Calculations on the reaction O-[C2H6ClSi]* + Hf(NMe2)4 → O-Hf(NMe2)3* + [C2H6ClSi]NMe2 (Hf(NMe2)4 = tetrakis(dimethylamido)hafnium) at a full inhibitor layer of dichlorodimethylsilane (bound by SiMe2Cl2 + H* → SiC2H6Cl* + HCl; 2.8 per nm²) on a-SiO2 (4.1 OH/nm²) (1.45 nm² surface unit cell) with r2SCAN+rVV10 (remark: an unconfirmed saddle; one patch of a glass that a learned potential made; the slab has a lower form) yield a Bader charge of the reacting O atom at the transition state of -1.68 e, a Bader charge of the reacting Si atom at the transition state of 2.94 e, a Bader charge of the reacting Hf atom at the transition state of 2.45 e and a Bader charge of the reacting N atom at the transition state of -1.23 e. Calculations on the reaction O-[C4H12NSi]* + Hf(MeCp)2Me(OMe) → O-Hf(MeCp)2(OMe)* + [C4H12NSi]Me (Hf(MeCp)2Me(OMe) = methoxo(methyl)bis(methylcyclopentadienyl)hafnium) at a full inhibitor layer of bis(dimethylamino)dimethylsilane (bound by SiMe2(NMe2)2 + H* → SiC4H12N* + C2H7N; 1.7 per nm²), less one molecule per cell, on a-HfO2 (6.7 OH/nm²) (1.19 nm² surface unit cell) with r2SCAN+rVV10 (remark: an unconfirmed saddle; one patch of a glass that a learned potential made; other bonds change too) yield a Bader charge of the reacting O atom at the transition state of -1.55 e, a Bader charge of the reacting Si atom at the transition state of 2.96 e, a Bader charge of the reacting Hf atom at the transition state of 2.35 e and a Bader charge of the reacting C atom at the transition state of -0.52 e. With r2SCAN+rVV10, we obtain for the reaction O-H* + MoCp2H2 → O-MoH2(C5H5)* + CpH (MoCp2H2 = bis(cyclopentadienyl)dihydridomolybdenum) at a full inhibitor layer of bis(dimethylamino)dimethylsilane (bound by SiMe2(NMe2)2 + H* → SiC4H12N* + C2H7N; 1.8 per nm²), less one molecule per cell, on a-Al2O3 (7.2 OH/nm²) (1.11 nm² surface unit cell) (remark: one patch of a glass that a learned potential made; the slab has a lower form) a Bader charge of the reacting O atom at the transition state of -1.37 e, a Bader charge of the reacting H atom at the transition state of 0.38 e, a Bader charge of the reacting Mo atom at the transition state of 1.60 e and a Bader charge of the reacting C atom at the transition state of -0.16 e.